Simulation summary

Q: What does vdW-DF give for orthorhombic SrCaZnP2 (strontium calcium zinc phosphide) (Cmc2_1)?
A: The mh* (harmonic average over directions) is 0.359 m_e.

Q: What does GGA-PBEsol give for Ag4AlGa3Se8 (C2)?
A: The mh* (harmonic average over directions) is 0.151 m_e.

Q: What does r2SCAN+D3(BJ) give for beta-lead(II) oxide (-0.8% uniaxial strain along [001]) (remark: doubtful)?
A: The mh* (harmonic average over directions) is 2.360 m_e.

Q: What does LDA give for cubic carbon dioxide (Pa-3) (at 3 GPa)?
A: The mh* (harmonic average over directions) is 3.690 m_e.

Task: estimate the MS-PBEl result for monoclinic BaSr2CaTe4 (barium strontium calcium telluride) (P2/m).
Answer: mh* (harmonic average over directions) 0.403 m_e

Task: estimate the r²SCAN result for trigonal Zr3Pt2NiGe3 (zirconium platinum nickel germanide) (P3m1) (+1% biaxial strain in the (11-20) plane).
Answer: mh* (harmonic average over directions) 0.457 m_e, energy relative to the unstrained structure 3.061 meV atom⁻¹ and half-trace of the in-plane stress tensor (compression negative) 2.584 GPa

Task: estimate the r²SCAN result for rhombohedral Mg4Zn3O7 (magnesium zinc oxide) (R-3m) (at 8 GPa).
Answer: mh* (harmonic average over directions) 1.242 m_e

Q: What does PBEsol+D3(BJ) give for triclinic C4H5N3O2 (P1)?
A: The mh* (harmonic average over directions) is 1.615 m_e.

Task: estimate the TM result for rhombohedral La2MgO6Si (R-3).
Answer: mh* (harmonic average over directions) 1.739 m_e

Q: What does MS2 give for SrCuSF (P4/nmm) (remark: doubtful)?
A: The mh* (harmonic average over directions) is 1.028 m_e.

Task: estimate the sX-LDA result for triclinic C14H12N2O4 (P-1) (at 6 GPa) (remark: doubtful).
Answer: mh* (harmonic average over directions) 1.630 m_e

Q: What does GGA-PBEsol give for orthorhombic GeOSr3 (Pnma) (-0.75% biaxial strain in the (001) plane) (remark: doubtful: the gap is so narrow that the bands may be inverted)?
A: The mh* (harmonic average over directions) is 0.120 m_e.